At the r2SCAN meta-GGA level, trigonal In2GaNSb2(11-20) (#156) (8.2-Å-thick slab) shows a theoretical band-gap energy of 0.36 eV.

At the DFT-LDA level, tetragonal RuRh2Co(110) (#123) (5.6-Å-thick slab) shows a theoretical band-gap energy of 0.00 eV.

At the HISS+SOC level, monoclinic LuNbO4 (#12) shows a theoretical band-gap energy of 5.75 eV.

According to WC, monoclinic Ba2CaAlGaP4 (#8) has a theoretical band-gap energy of 0.28 eV.

According to HSE06 hybrid DFT, monoclinic ordered Ga0.5Al0.5P0.5Sb0.5 (#8) has a theoretical band-gap energy of 0.96 eV.

According to HSEsol, rhombohedral Ca4RhAg3 (#166) has a theoretical band-gap energy of 0.00 eV.

At the HISS+SOC level, tetragonal Tl2HgSnTe4(100) (#121) (12.6-Å-thick slab) shows a theoretical band-gap energy of 1.13 eV.

At the HSE06 hybrid DFT level, tetragonal YScN2(110) (#141) (13.3-Å-thick slab) shows a theoretical band-gap energy of 1.49 eV.

According to sX-LDA, trigonal Rb2LiAlF6(11-20) (#164) (5.9-Å-thick slab) has a theoretical band-gap energy of 8.02 eV.

According to HSE06 hybrid DFT, hexagonal Nb2FeGa3 (#194) has a theoretical band-gap energy of 0.00 eV.

At the HSE06 hybrid DFT level, tetragonal YCuSb2(100) (#129) (4.3-Å-thick slab) (remark: doubtful) shows a theoretical band-gap energy of 0.61 eV.

According to HSE06 hybrid DFT, tetragonal Ta5Mo4(100) (#139) (19.3-Å-thick slab) has a theoretical band-gap energy of 0.00 eV.

According to DFT-LDA, rhombohedral ordered In0.2Ga0.8As0.4Sb0.6(11-20) (#160) (8.5-Å-thick slab) has a theoretical band-gap energy of 0.76 eV.

At the HSE06 hybrid DFT level, tetragonal Cs2PbCl2Br2(001) (#139) (8.9-Å-thick slab) shows a theoretical band-gap energy of 3.29 eV.

At the MGGAC level, rhombohedral InSbTe2(11-20) (#160) (4.3-Å-thick slab) shows a theoretical band-gap energy of 1.36 eV.

According to HSE06 hybrid DFT, trigonal Sr2LaTe3(10-10) (#164) (11.9-Å-thick slab) has a theoretical band-gap energy of 0.00 eV.

According to HSE06 hybrid DFT, orthorhombic Zr3PAs (#63) has a theoretical band-gap energy of 0.00 eV.

According to r2SCAN meta-GGA, the (100) surface of NbNi2Si2 (I4/mmm) (3.6 Å film) has a theoretical band-gap energy of 0.00 eV.

At the evGW0@PBEsol level, 4H-CdBr2 shows a theoretical band-gap energy of 4.63 eV. When CdBr2 (R-3m) is measured, the band gap is 4.47 eV.

At the HSE06 hybrid DFT level, the (11-20) surface of Ba2Pt (R-3m) (11.3 Å film) shows a theoretical band-gap energy of 0.00 eV.

According to r2SCAN+D3(BJ)-ATM, TaAgS2 (P63/mmc) has a theoretical band-gap energy of 0.00 eV.

At the TASK level, monoclinic PtNiGe2 (#11) shows a theoretical band-gap energy of 0.00 eV.

At the HSE12 level, tetragonal BaIn2Te4 (#125) shows a theoretical band-gap energy of 1.79 eV.

At the HISS level, the (11-20) surface of RbScTe2 (R-3m) (8.5 Å film) shows a theoretical band-gap energy of 2.46 eV.

At the HSE06 hybrid DFT level, tetragonal YScSb(100) (#129) (6.4-Å-thick slab) shows a theoretical band-gap energy of 0.00 eV.

At the HISS level, hexagonal CaLaPt4In2(11-20) (#187) (4.6-Å-thick slab) shows a theoretical band-gap energy of 0.00 eV.

At the HSE12 level, monoclinic SnTaO3 (#5) shows a theoretical band-gap energy of 0.21 eV.

At the HSE06 hybrid DFT level, tetragonal Mg5LaY2(100) (#139) (10.6-Å-thick slab) shows a theoretical band-gap energy of 0.00 eV.

At the r2SCAN meta-GGA level, the (001) surface of ScAu2Si (Cmcm) (10.4 Å film) shows a theoretical band-gap energy of 0.00 eV.

At the HSE06 hybrid DFT level, orthorhombic Pb3CdSeTe3 (#38) shows a theoretical band-gap energy of 0.51 eV.

At the WC level, hexagonal Co3Ag(11-20) (#187) (6.4-Å-thick slab) shows a theoretical band-gap energy of 0.00 eV.

At the r2SCAN+SOC level, hexagonal ScCuGe(10-10) (#189) (5.6-Å-thick slab) shows a theoretical band-gap energy of 0.00 eV.